Computed values

* VRuO3 (P-1), (010) surface, 16.9 Å film: PBEsol (remark: doubtful) WF 4.42 eV
* Pt5In, (010)-cut slab, thickness ~12 Å, Ag replacing the outermost Pt atoms: PBEsol WF 4.34 eV
* cubic YScAgCu(110) slab (#216), 7.2 Å thick: HSE12 WF 3.29 eV
* trigonal Ti3TaGa2C2(11-20) slab (#156), 4.6 Å thick: HSE06 WF 3.76 eV
* LaAuAs (P63/mmc), (11-20) surface, 6.6 Å film: PBEsol WF 3.67 eV
* monoclinic IrSb2(001) slab (#14), 12.2 Å thick: r²SCAN WF 4.60 eV
* tetragonal MgLaCu2Al(100) slab (#119), 4.1 Å thick: r²SCAN WF 3.01 eV
* orthorhombic HfPdSb(010) slab (#62), 4.4 Å thick: HSE06 WF 4.15 eV
* IrCo2Ni, (11-20) film, about 8 Å thick, with Rh for the outermost Co: HISS (remark: doubtful) WF 4.44 eV
* orthorhombic Zr3AlN(110) slab (#63), 6.4 Å thick: BEEF-vdW WF 3.58 eV
* MgSnP, (10-11)-cut slab, ca. 8 Å thick, in the ordered crystal's own setting, outermost Sn sites occupied by Ge: PBEsol WF 4.18 eV
* Hf2Zr2N3 (C2/m), (001) surface, 10.8 Å film: PBEsol WF 3.58 eV
* tetragonal BaIrRhB2(100) slab (#119), 5.8 Å thick: MS-B86bl WF 3.62 eV
* orthorhombic Co2Ge(100) slab (#62), 7.4 Å thick: r²SCAN WF 4.53 eV
* tetragonal Y4ScAs5(001) slab (#87), 8.5 Å thick: HSE06 WF 3.95 eV
* Ti3Ir2NiIn2Al, (010) film, about 13 Å thick (on the ordered crystal's own axes): r²SCAN WF 4.45 eV
* NiCuAl3, (11-20)-cut slab, roughly 8 angstroms thick: HSE06 WF 4.26 eV
* CSi7 (C2/m), (100) surface, 11.2 Å film: PBEsol WF 4.46 eV
* trigonal Ni3Ga2Al(11-20) slab (#164), 8.1 Å thick: HSEsol WF 4.92 eV
* monoclinic KEuPdO3(100) slab (#12), 6.3 Å thick: PBEsol WF 3.02 eV
* YAl (Pm-3m), (110) surface, 10.1 Å film: r2SCAN+rVV10 WF 3.34 eV
* Pd2CuAl3 (P-3m1), (11-20) surface, 8.5 Å film: OFR2 WF 4.68 eV
* tetragonal Y5Pd4Ga(110) slab (#123), 9.8 Å thick: HSE06 WF 3.24 eV
* hexagonal RhPdAs(10-10) slab (#189), 5.6 Å thick: HSE06 WF 4.67 eV